Computed values

When an N atom (in C10H24N3W; bonded to C and W, and to Al of the surface) of reacted W(NtBu)2(NMe2)2 (split into C10H24N3W (on Al and N) and C2H6N (on Al)) on pristine AlN(10-10) (at a coverage of 0.59/nm²) is calculated with HSE06 ΔSCF on r2SCAN+rVV10 geometries (remark: not checked against measurements; other products may be lower), the core-level N 1s binding-energy shift (relative to N bonded to C and W in gaseous W(NtBu)2(NMe2)2) is 0.48 eV.
We ran HSE06 on r2SCAN+rVV10 geometries on bilayer of CdI2-type ZnBr2 on SnS2 in parallel AbC AbC stacking (sites lettered from the bottom) (stacking written from the bottom layer up, anion sites capitalized, lattice mismatch fully accommodated by strain) (remark: not checked against measurements) and found that its calculated band gap is 2.49 eV.
When germanium diffusing by the vacancy mechanism in hexagonal V2AlC (space group P63/mmc) (on the Al sublattice, in a pair with one Al vacancy) is calculated with optB86b-vdW on r2SCAN geometries (remark: not checked against measurements), the impurity–vacancy binding energy (positive if attractive) is 0.24 eV.
We ran HSE06 hybrid DFT on C on O's site next to Sn on Hf's site in monoclinic HfO2 (space group P21/c) (charge +1, spin 1/2, on the O site with 3 Hf at a mean 2.08 Å, about C1 symmetry, nucleus: O with 3 Hf at 2.10 to 2.16 Å, 2.72 Å from the atom with the most spin) (remark: this charge is never the stable one) and found that its principal component of A(¹⁷O) with the smallest absolute value is -6.77 MHz, its intermediate-magnitude principal value of the ¹⁷O hyperfine tensor is -7.06 MHz, its principal component of A(¹⁷O) with the largest absolute value is -23.1 MHz and its core contribution to the ¹⁷O Fermi contact term is 4.18 MHz.
We ran LAK on r2SCAN geometries on an O atom (bonded to 3 In and 1 Ga; 2.53 Å from the defect) at an O vacancy (charge +2; the missing O was bonded to 3 In and 1 Ga; nearest metals In at 2.0 Å, In at 2.1 Å, Ga at 2.3 Å, In at 2.5 Å and Ga at 3.3 Å) in amorphous In-Ga oxide (In:Ga = 1:1) (remark: such values missed their lab check; a learned potential made the glass) and found that its oxygen-17 quadrupolar coupling C_Q is -2.48 MHz.
We ran HSE06 hybrid DFT on Mg on Al's site next to interstitial Cu in α-Al2O3 (space group R-3c) (charge +1, spin 1/2, about C1 symmetry, nucleus: O with 4 Al at 1.91 to 2.11 Å and 1 Cu at 1.96 Å, 1.96 Å from the atom with the most spin) and found that its isotropic part of the ¹⁷O hyperfine tensor is -30.6 MHz, its electron–nuclear dipolar coupling constant T for ¹⁷O (A∥ = A_iso + 2T) is -13.1 MHz, its ¹⁷O quadrupole coupling constant is 2.08 MHz, its quadrupole asymmetry parameter is 0.62, its atomic spin population (Voronoi partitioning) is 0.067 electrons and its s-orbital spin population in the atom's PAW sphere is 0.004 electrons.
When F on C's site next to Ge on Si's site in 4H-SiC (space group P63mc) (4H polytype, charge +1, on the C site with 4 Si at 1.89 Å and the Si site with 4 C at 1.89 to 1.90 Å, atom: Ge with 3 C at 1.95 to 2.05 Å, part of the defect) is calculated with r2SCAN meta-GGA, the net Bader charge on Ge in the ground state is 1.03 e.
We ran HSE06 on r2SCAN geometries on an O atom (bonded to 3 Ga; 2.84 Å from the defect) at interstitial H (charge -1; as H on metal; nearest metals Ga at 1.6 Å, Ga at 1.8 Å, Ga at 3.3 Å, Ga at 3.3 Å and Ga at 3.4 Å) in amorphous Ga2O3 (a-Ga2O3) (remark: such values missed their lab check; a learned potential made the glass; usually not the lowest form at this charge) and found that its oxygen-17 quadrupolar coupling C_Q is 5.45 MHz.
We ran r2SCAN meta-GGA on interstitial Ag in α-quartz GeO2 (space group P3121) (remark: the spin is unsure; a lower state may be missing) and found that its no. of unpaired electrons for defect charge +2 is 1, its no. of unpaired electrons for defect charge +1 is 0.0 and its m_loc(Ag), q = +2, PAW-sphere projection is 0.49 μ_B.
We ran HISS on a regular O atom near the interface of nitrided SiO2 on the polar faces of 4H-SiC (1.0 Å into the amorphous SiO2 from interface 1, the Si face, (0001), of 4H-SiC against nitrided SiO2, total charge +1, reaction: H in a bond of the channel → H on the interface's O) (remark: one path at one site in one model; not checked against measurements) and found that its Ea,fwd is 0.81 eV, its energy of the transition state relative to the final state is 1.67 eV and its energy of reaction (final minus initial state) is -0.86 eV.
We ran DFT (PBEsol) on Si lattice sites left vacant at random in orthorhombic Co2Si (space group Pnma) (9% of Si sites or 3.1 defects per 100 total sites, initial magnetic moments parallel) and found that its minimum interatomic distance r_min for Si-Si pairs is 2.93 Å, its minimum interatomic distance r_min for Si-Co pairs is 2.23 Å and its minimum interatomic distance r_min for Co-Co pairs is 2.32 Å.
We ran r2SCAN meta-GGA on a complex of oxygen-site nitrogen and lanthanum-site calcium in rhombohedral LaAlO3 (space group R-3c) (in the q = +2 charge state) (remark: such values missed their lab check) and found that its initial-state O 1s core-level binding energy shift relative to the pristine crystal, averaged over 2 atoms at 3.6 Å from the defect center (higher value of 2 inequivalent site types at that distance) is 0.45 eV, its initial-state shift in O 1s core-electron binding energy (ΔCEBE) from its perfect-crystal value, for a single atom 4.0 Å from the defect center is 0.60 eV, its initial-state shift in O 1s core-electron binding energy (ΔCEBE) from its perfect-crystal value, for a single atom 4.1 Å from the defect center is 0.19 eV and its initial-state shift in O 1s core-electron binding energy (ΔCEBE) from its perfect-crystal value, for a single atom 4.5 Å from the defect center is 0.44 eV.
When the reaction Si-N + HBr → Si-Br + H-N of one molecule with one Si-N bond in amorphous Hf2Si2O5N2 (at one 1.78 Å bond picked for a low product and as typical, with the attacked Si bonded to 3 O and 1 N, and the leaving N to 3 Si at angles of 116° and 120° to the bond, before the molecule comes) is calculated with r2SCAN+rVV10 (remark: a learned potential made the glass), the Bader effective charge of the Si being attacked is 3.21 e and the QTAIM charge of the leaving N atom is -2.30 e.
We ran HSE06 hybrid DFT on Sc on Be's site in wurtzite BeO (space group P63mc) (with the pure elements as reservoirs) (remark: an unsure finite-size correction; a hybrid suits this metal reservoir poorly; not checked against measurements) and found that its charge-state -5 formation energy (EF at the VB maximum) is 48.91 eV.
When *CH3CHCH → *CH3CCH + *H on Ni2Al3(10-11) (Al-terminated) is calculated with harmonic transition-state theory on rev-vdW-DF2 (remark: this method missed its lab check on barriers), the log10 k_fwd (s⁻¹) at 200 °C is 8.6, the log10 k_fwd (s⁻¹) at 300 °C is 9.4, the log10 k_fwd (s⁻¹) at 400 °C is 9.9 and the log10 of the reverse reaction rate per site in s⁻¹ at unit coverages and 300 °C is 5.3.
We ran LDA on r2SCAN+rVV10 geometries on a shorted Hf0.5Zr0.5O2-based FeCAP (Pca21 phase, (111) orientation) with Rh(111) electrodes (6 cation planes thick, ordered alloy, fcc Rh strained to fit the film, abrupt single-domain model, polarization counted from cubic fluorite, with 1 O removed for each outermost cation at its top interface, at the bottom electrode) (remark: the same calculation in r2SCAN+rVV10 missed its lab check; includes any change in the interface's bonding) and found that its ΔφBn on switching P from pointing toward the electrode to pointing away from it is -0.17 eV.